First-principles data

HSE06 gives Bi$_{3}$AsSe$_{3}$O$_{4}$ in Amm2, #38 a calculated band gap of 1.20 eV.
HSE06 predicts that a (0001)-oriented PtPd$_{3}$Bi$_{8}$ surface in R-3, #148 (thickness t = 11.7 Å) has a calculated band gap of 0.00 eV.
r²SCAN gives a (11-20)-oriented Sc$_{2}$SeS surface in P6$_{3}$/mmc, #194 (thickness t = 7.3 Å) a calculated band gap of 0.00 eV.
LDA gives a (100)-oriented Ta$_{3}$NbP$_{4}$ surface in Imm2, #44 (thickness t = 6.6 Å) a calculated band gap of 0.00 eV.
HSE06 gives the (101) surface of Ca5Zn4Ga in P4/mmm (3.5 Å film) a calculated band gap of 0.00 eV.
HSEsol predicts that FePdNi4 in C2/m has a calculated band gap of 0.00 eV.
mTASK predicts that Cd4TeSe2S in Cm has a calculated band gap of 2.11 eV.
vdW-DF-cx gives the (110) surface of Pt3Ag7 in Pmm2 (4.6 Å film) a calculated band gap of 0.00 eV.